Computed values

| compound | symmetry | system | functional | remark | result |
|---|---|---|---|---|---|
| ordered PbZr$_{0.5}$Ti$_{0.5}$O$_{3}$ | R3m, #160 | cerium replacing zirconium (Ce$_\text{Zr}$) | DD-RSH-CAM | this charge state isn't settled | distance from the Ce atom to its nearest neighbour, O (charge -2) 2.17 Å; displacement of the Ce atom from the lattice site (charge -2) 0.14 Å |
| aqueous-phase hydrolysis of the Si-Ge linkage by H$_{3}$O⁺ in the SiH(GeH$_{3}$)$_{2}$-GeH$_{3}$ cluster representing SiGe | - | direct reaction in 1 M etchant without forming an adduct, 3 extra explicit solvent waters | PBE0-D3(BJ)/SMD//B3LYP-D4 | this method missed its lab check; probably too high, as the hydronium must stay beside the bond | Gibbs energy of the reactant complex relative to the separated reactants (25 °C) 30.4 kJ/mol; Gibbs energy of the transition state relative to the separated reactants (Si-O forms, Si-Ge breaks and 2 H transfers, 25 °C) 170.7 kJ/mol; Gibbs energy of the product complex relative to the separated reactants (25 °C) 9.5 kJ/mol |
| bare anatase TiO2(101) | - | Ga atom (bonded to 3 C, and to O of the surface) of intact adsorbed GaEt3, coverage 0.86 per nm² | PBEsol ΔSCF on r2SCAN+rVV10 geometries | its lab check passed, but had no case like this; its calibration, in a metal, may not carry over | core-level Ga 2p3/2 binding energy (from the vacuum level of the adsorbate-free surface, calibrated to one measured line) 1121.14 eV |
| hydroxylated α-Al2O3(0001), with 15.3 bridging OH per nm² | - | reaction O-H* + [Cu(iPr-amd)]2 → O-Cu2(iPr-amd)* + HiPr-amd (first ligand exchange; iPr-amd = N,N'-diisopropylacetamidinato), 1.37 nm² cell | transition-state theory on HSE06-D3(BJ)//r2SCAN+rVV10 | r2SCAN+rVV10 missed its lab check on barriers; the products lie above the transition state | log10 of the rate constant of crossing the barrier in s⁻¹ (from the adsorbed state, 100 °C) -8.5; log10 of the rate constant of crossing the barrier in s⁻¹ (from the adsorbed state, 200 °C) -4.0; log10 of the rate constant of crossing the barrier in s⁻¹ (from the adsorbed state, 300 °C) -1.1; log10 of the rate constant of crossing the barrier in s⁻¹ (from the adsorbed state, 400 °C) 0.9 |
| adsorbate-free Mo(110) | - | O atom (bonded to C and Hf, and to Mo of the surface) of intact adsorbed Hf(MeCp)2Me(OMe), adsorbate coverage of 0.65 per nm² | PBEsol ΔSCF on r2SCAN+rVV10 geometries | its lab check passed, but had no case like this; partly dissociated, with a bond stretched by over 18%; at best metastable, as a reacted form is lower | core-level O 1s binding energy (from the Fermi level, calibrated to one measured line) 532.25 eV |
| amorphous Al$_{2}$O$_{3}$ on an amorphous In$_{3}$GaZn$_{2}$O$_{8}$ substrate | - | Ga atom (bonded to 4 O at 1.81 to 1.87 Å; 3.4 Å from the defect's centre; 0.2 Å into the amorphous In3GaZn2O8 from the interface) at an O vacancy with added NH (charge +3; spin moment 1 μB; 1.0 Å into the amorphous In3GaZn2O8 from the interface) in a stack | r2SCAN ΔSCF on HSE06 geometries | atoms' shifts narrowly missed their lab check; one small model of the interface; the mean of any spin-split line; includes a wider rearrangement of the stack; atoms move off their sites | core-level Ga 2p binding-energy shift (relative to the same atom without the defect) 0.64 eV |
| trivalent germanium center back-bonded to three silicon atoms near the SiO$_{2}$/Si$_{0.75}$Ge$_{0.25}$(001) interface (relaxed Si$_{0.75}$Ge$_{0.25}$) | - | 0.5 Å into the Si0.75Ge0.25 from interface 2, total charge 0, reaction: Ge-H → bare Ge + H in a nearby bond | r2SCAN | one path at one site in one model; more than one step, with one saddle converged; the same calculation in HSE06 missed its lab check | forward barrier 2.24 eV |
| ruthenium | P6$_{3}$/mmc, #194 | Rh randomly substituted for Ru, N$_{defects}$/N$_{sites}$ = 6.2/100 | PBEsol | - | shortest distance from Rh to the nearest Rh 2.64 Å; shortest distance from Rh to the nearest Ru 2.62 Å; shortest distance from Ru to the nearest Ru 2.59 Å |